DFT results

Sn3Pb3SeSTe4 (P1), 2 + 2 superlattice
functional: PET-OMat-S (machine-learned potential)
formation enthalpy: -0.39 eV/atom

MoWCoNi (P4/mmm), 2 + 2 superlattice
functional: SevenNet-l3i5 (machine-learned potential)
formation enthalpy: 0.04 eV/atom

Li2Au2Ni (Pmmn), 2 + 2 superlattice
functional: BEEF-vdW
remark: doubtful: it includes the strain energy of another functional's geometry
formation enthalpy: -0.23 eV/atom

HfZrB4 (P6/mmm), 1 + 1 superlattice
functional: optB88-vdW
formation enthalpy: -1.01 eV/atom

ZnCd5Se2Te4 (P3m1)
functional: PBEsol
formation enthalpy: -0.42 eV/atom

VCuAl (P4/nmm)
functional: optB88-vdW
remark: doubtful: it includes the strain energy of another functional's geometry
formation enthalpy: -0.19 eV/atom

rock salt columbium carbide (Fm-3m)
functional: PBEsol
formation enthalpy: -0.64 eV/atom
expt.: formation enthalpy = -33.6 kcal/mol (NaCl type, 298 K)

Sc4CuAuZnAl (P3m1), 3 + 3 superlattice
functional: r2SCAN+SOC
remark: doubtful: it includes the strain energy of another functional's geometry
formation enthalpy: -0.51 eV/atom

Mg2NiAl (P63/mmc)
functional: PBEsol
formation enthalpy: -0.22 eV/atom

Cu5Sn (R32)
functional: LDA
remark: doubtful: it includes the strain energy of another functional's geometry
formation enthalpy: 0.03 eV/atom

NbAsP (Cm)
functional: N12
formation enthalpy: -0.74 eV/atom

YScC3N6 (P21/m), 2 + 2 superlattice
functional: PET-OMAD-S (machine-learned potential)
formation enthalpy: -0.81 eV/atom

Nb2NiPt (Pmm2), 1 + 1 superlattice
functional: r2SCAN
formation enthalpy: -0.38 eV/atom

YCu3As2 (P-3m1)
functional: SCAN
remark: doubtful: it includes the strain energy of another functional's geometry
formation enthalpy: -0.56 eV/atom

NdPt2SiGe (I4mm), 1 + 1 superlattice
functional: mBEEF
remark: doubtful: the cell isn't fully relaxed
formation enthalpy: -0.87 eV/atom

AISe (R3m)
functional: HSE06
remark: doubtful: it includes the strain energy of another functional's geometry
formation enthalpy: -0.46 eV/atom
expt.: AgInSe2 (I-42d): formation enthalpy = -241.8 kJ/mol, or -0.6265 eV/atom